* trigonal CrF<sub>6</sub>KMn [P-31c, #163]: hybrid DFT (HSE06) theoretical minimum direct band gap 5.11 eV
* Ba2SrBi2 [Ibam]: r2SCAN+rVV10 theoretical minimum direct band gap 0.89 eV, theoretical E<sub>g</sub> (with SOC) 0.35 eV
* CsICl6 [C2/c]: r2SCAN+rVV10 theoretical minimum direct band gap 2.64 eV, theoretical E<sub>g</sub> (with SOC) 2.19 eV
* NaCeMo2O8 [I-4]: hybrid DFT (HSE06) theoretical minimum direct band gap 2.81 eV
* RbK3Cd2Sn2 [Pm]: hybrid DFT (HSE06) theoretical minimum direct band gap 0.67 eV, theoretical E<sub>g</sub> (with SOC) 0.35 eV, theoretical smallest same-k valence-to-conduction gap with SOC 0.68 eV
* monoclinic GeO<sub>8</sub>P<sub>2</sub>Zn [C2/m, #12]: DFT (r2SCAN) theoretical minimum direct band gap 4.27 eV
* triclinic C<sub>12</sub>H<sub>11</sub>FO<sub>4</sub>S [P-1, #2]: hybrid DFT (HSE06) theoretical minimum direct band gap 4.56 eV, theoretical E<sub>g</sub> (with SOC) 4.50 eV
* KTl2CdCl5 [Immm]: hybrid DFT (HSE06) theoretical minimum direct band gap 4.17 eV, theoretical E<sub>g</sub> (with SOC) 3.92 eV, theoretical smallest same-k valence-to-conduction gap with SOC 4.04 eV